Calculated properties

| Formula | Space group | System | Theory | Remark | Result |
|---|---|---|---|---|---|
| Zr-Zn-Ga compound Zr2ZnGa5 | I4/mmm | - | r²SCAN | - | atomic volume 16.7 Å3/atom |
| BaGe6 (barium germanide) | R-3m | - | r2SCAN+rVV10 | - | B0 59 GPa |
| MgBeS2 | Pna21 | P on S's site | the study of a defect (r2SCAN, along one configuration coordinate) | - | width of the acceptor-related luminescence band at room temperature 0.46 eV; Huang–Rhys parameter S of the defect center 11.8 |
| Y4Pa3As7 (yttrium protactinium arsenide) | I4/mmm | - | r²SCAN | the magnetic order is undecided | magnetic moment per atom 0.10 μB per atom |
| Ca2PaN3 (calcium protactinium nitride) | C2/m | (131) surface | r²SCAN | - | γ_surf 0.90 J m-2 |
| Bi3O4I | P4/mmm | - | r2SCAN+rVV10 | - | atomic volume 18.9 Å3/atom |
| SrZnAsF | P4/nmm | - | r²SCAN | - | calculated VBM–CBM gap 1.05 eV |
| BaSrSc8Ru6Sb2 | P4mm | - | r²SCAN | - | D_calc 6.14 g cm⁻³; ΔE vs. competing phases 2 meV per atom; cohesive energy 5.15 eV/atom; total density of states (TDOS) at EF 0.45 per eV per atom |
| Sr5NiPd3Zn | Cmc21 | (010) surface, no spin | r²SCAN | - | γ_surf 0.38 J m-2 |
| Cs15KLi16Co7O28(CO4) | P1 | - | r2SCAN+U | - | B0 42 GPa |
| AgCdGaTe3 (silver cadmium gallium telluride) | Cm | (51-2) surface | r2SCAN+rVV10 | - | γ_surf 0.38 J m-2 |
| VWO5 | P212121 | - | r2SCAN+U | the magnetic order is undecided | magnetic moment per atom 0.14 μB per atom |